{"compound": "FePt5", "space_group": "P4/mmm", "method": "DFT-PBEsol", "unit-cell parameter a [angstrom]": 2.736, "c lattice constant [angstrom]": 11.62, "density [g/cm^3]": 19.69, "average nearest-neighbor distance [angstrom]": 2.680, "shortest interatomic contact [angstrom]": 2.625}
{"compound": "Pt", "space_group": "I4/mmm", "system": "Au substituting for Pt, 1 in 32", "method": "DFT-PBEsol", "DOS within ~0.4 eV of EF [states/eV per atom]": 1.056}
{"compound": "Mg3Rh2Y3Zn", "space_group": "P-62m", "system": "(10-10)-oriented surface, 12.8 Å thick layer", "method": "DFT (r2SCAN)", "surface energy [J m⁻²]": 1.2}
{"compound": "Ba2Pb2Hf3ZrO12", "space_group": "P-4m2", "method": "evGW@r2SCAN", "computed bandgap energy [eV]": 3.9}
{"compound": "As2B2GaN", "space_group": "P3m1", "system": "point defect B_{Ga}⁰, 54-site supercell", "method": "SCAN+rVV10", "computed HOMO-LUMO gap [eV]": 0.000}
{"compound": "La2Rh4Ge3Si", "space_group": "P-4m2", "system": "neutral Ge vacancy (4-fold site), 40-atom cell", "method": "r2SCAN+SOC", "DOS within ~0.4 eV of EF [states/eV per atom]": 0.553}
{"compound": "NbCoGe", "space_group": "F-43m", "system": "(110) surface, 6.0 Å film", "method": "HISS", "remark": "doubtful: it includes the strain energy of another functional's geometry", "surface energy [J m⁻²]": 2.9}
{"compound": "GeIn2Te6", "space_group": "C2/c", "method": "hybrid DFT (HSE06)", "electron band mass [mₑ]": 0.42}